r2SCAN meta-GGA gives an O vacancy with added F near the interface of orthorhombic Hf0.5Zr0.5O2(100) on amorphous Al2O3 (in the amorphous Al2O3, 0.7 Å away from interface 1) (remark: one site in one model; a lower structure may be missing; not checked against measurements) a binding energy (positive if bound) relative to interstitial F 4.5 Å into the amorphous Al2O3 (Fermi level at the VBM of orthorhombic Hf0.5Zr0.5O2) of 2.68 eV and a binding energy (positive if bound) relative to interstitial F 4.5 Å into the amorphous Al2O3 (Fermi level at mid-gap of orthorhombic Hf0.5Zr0.5O2) of 2.68 eV.
r2SCAN meta-GGA gives substitutional Ti on the Ni site in amorphous Ni55W45 (mean value over the sites sampled) (remark: not checked against measurements; a learned potential made the glass) a substitution energy (against bulk Ti and bulk Ni) of -0.27 eV.
DD-PBE0 on HSE06 geometries predicts that the H-Ga pair (H_{i}–Ga_{Ti}) in rutile titania (charge -1, spin 1/2, about C1 symmetry, nucleus: Ti with 6 O at 1.86 to 2.05 Å, 2.88 Å from the atom with the most spin) (remark: hardly checked against measurements for such a metal; the orbital term is left out, and may be large) has an axial ⁴⁷Ti hyperfine coupling b (A∥ = a + 2b) of -1.42 MHz.
r²SCAN+rVV10//rev-vdW-DF2 predicts that the dissociation of adsorbed RhCl(PF3) into adsorbed Rh(PF3) and Cl on Rh(100) (remark: this method puts whole depositions too far uphill; a ligand is bound by another atom than usual) has a reaction energy (each species adsorbed separately) of -0.42 eV.
PBE0-D3(BJ) on r²SCAN+rVV10 geometries gives the reaction Si-O + HCl → Si-Cl + H-O of one molecule with one Si-O bond in H-containing amorphous SiOCN (11 at.% H, simulated as Si40O40N18C10H14) (at a representative 1.66 Å Si–O bond, attacked Si coordinated by 2 O, 1 N and 1 C, leaving O by 2 Si, Si–O–Si angle 120°) (remark: the glass is a bond-switching model; the highest of 2 saddles) a calculated gap of the cell at Γ (at the transition state) of 6.21 eV.
RPBE on r²SCAN+rVV10 geometries predicts that a capacitor at V = 0 (film: wurtzite Al0.67Sc0.33N (0001), both electrodes: TiN (111) with Ti termination) (8 cation planes thick, ordered alloy with zigzag chains of the rarer cation, rock-salt TiN strained to fit the film, single domain, with 1/3 O added for each outermost cation at its top interface, polarized toward the top interface) (remark: the same calculation in HSE06 missed its lab check; the electrode is strained by up to 5.6%) has an electron barrier (interface that the polarization points away from) of 0.57 eV, an electron barrier (interface that the polarization points toward) of 1.41 eV, a hole barrier (interface that the polarization points away from) of 2.45 eV and a hole barrier (interface that the polarization points toward) of 1.60 eV.
r²SCAN with HSE06 band edges gives a Ru interstitial (Ru_{i}) in tungstic oxide (WO3) (P21/c) (remark: a lower state may be missing; an unsure finite-size correction) a zero phonon line (hole capture at charge +4) of 1.68 eV, a relaxation energy (hole capture at charge +4) of 0.88 eV, a mean phonon energy (hole capture at charge +4) of 65 meV, a lower bound on the Huang Rhys factor (hole capture at charge +4) of 13.5, a classical barrier to nonradiative capture (hole capture at charge +4) of 0.18 eV and an emission width at 300 K (hole capture at charge +4) of 0.61 eV.
r²SCAN on HSE06 geometries gives a Ru substitutional on Ti (Ru_{Ti}) in tetragonal strontium titanium oxide (I4/mcm) (charge 0, spin 1, about C1 symmetry, nucleus: O with 1 Ru at 1.90 Å, 1 Ti at 2.07 Å and 3 Sr at 2.65 to 2.77 Å, 1.9 Å from the atom with the most spin) (remark: some of the distortion may be the host's own) a quadrupole coupling eQVzz/h of ¹⁷O of -3.32 MHz and a net spin on the atom (in its Voronoi cell) of 0.211 electrons.
r²SCAN+rVV10 gives the etch step (*Ge)Ge(OH)3 + HF(g) → *GeH + GeF(OH)3(g) (HF breaking the last Ge-Ge back bond; once the site has reacted with 2 H2O) on Ge(111), with one H on each top Ge atom (1.25 nm² cell) (remark: its k-points omit Γ, so the gap may be too wide) a highest occupied level of the slab (before the step, relative to vacuum) of -4.72 eV and a lowest unoccupied level of the slab (before the step, relative to vacuum) of -3.22 eV.
ωB97X-D3(BJ) gives the insertion channel of the gas-phase SiCl2 + ReCl5 reaction leading to Re(SiCl3)Cl4 (remark: an atom bridges the metal and another atom in the product) a reaction entropy at 298 K and 1 bar of -168.8 J/(mol K) and a zero-point contribution to the reaction enthalpy of 6.2 kJ/mol.
ωB97M-V//r²SCAN+rVV10 predicts that the ligand transfer F* + TiCl4 → Cl* + TiFCl3, which hands Cl to a top Sc atom (originally bonded to 5 F; already with 2 Cl in place of as many F) on ScF3(100) at its fivefold site (1.62 nm² cell) (remark: not checked against measurements) has an adsorption energy before reaction (negative if bound) of -1.27 eV.
r²SCAN+rVV10 predicts that a Sb substitutional on Pb (Sb_{Pb}) in B1 lead sulphide has a distance from the Sb atom to its nearest neighbour, S (charge +1) of 2.54 Å and a displacement of the Sb atom from the lattice site (charge +1) of 0.23 Å.
r²SCAN molecular dynamics predicts that a recoiling Al atom in AlF3 (α-AlF3 structure, bonded to 6 F, 176-atom cell at 0 K, kicked along [0.3 0.7 -1 0.59], 9° from pointing at a bonded neighbour, on a line that passes 0.3 Å from the F atom 1.8 Å ahead, one trajectory after a recoil of 67.5 eV) has a time of the highest potential energy of 70.2 fs, a distance of the struck atom from its site (at the highest potential energy) of 3.24 Å, a closest Al-Al approach in the cell of 2.42 Å, a closest Al-F approach in the cell of 1.01 Å and a closest F-F approach in the cell of 1.37 Å.
r²SCAN with a full core hole predicts that an O atom (neighbours Ga at 1.88 Å (which has 4 O), Ga at 1.90 Å (5 O), Ga at 1.91 Å (5 O)) in amorphous In-Ga-O with In:Ga = 1:5 (non-defective cell, melt-quench realization 8, spectrum broadened by 1 eV, photon energies calibrated using the experimental ZnO peak) (remark: not checked against measurements; a learned potential made the glass) has a peak cross-section of the O K-edge absorption (1st of 3 peaks) of 1.52 Mb, a peak cross-section of the O K-edge absorption (2nd of 3 peaks) of 0.81 Mb and a peak cross-section of the O K-edge absorption (3rd of 3 peaks) of 0.55 Mb.
HSE06 ΔSCF on r²SCAN+rVV10 geometries predicts that a C atom (in C8H13HfO; bonded to 3 H and C) of the adsorbed product of the step O-H* + Hf(MeCp)2Me(OMe) → O-Hf(MeCp)Me(OMe)* + MeCpH on (101) surface of α-cristobalite SiO2 with a single-silanol density of 4.9 nm⁻² (at a coverage of 0.61/nm²) (remark: not checked against measurements; the product may have lower forms) has a core-level C 1s binding-energy shift (relative to C bonded to 3 H and C in gaseous Hf(MeCp)2Me(OMe)) of 0.39 eV.
HSE06 hybrid DFT predicts that a Rh interstitial (Rh_{i}) in alpha-aluminium oxide (charge +2, spin 1/2, about Ci symmetry, nucleus: O with 4 Al at 1.90 to 2.10 Å and 1 Rh at 2.01 Å, 2.01 Å from the atom with the most spin, mean of 4 alike) has a principal ¹⁷O hyperfine value (smallest in size) of -7.31 MHz, a principal ¹⁷O hyperfine value (middle in size) of -7.52 MHz, a principal ¹⁷O hyperfine value (largest in size) of -15.9 MHz and a core-polarization part of the isotropic ¹⁷O hyperfine coupling of 1.22 MHz.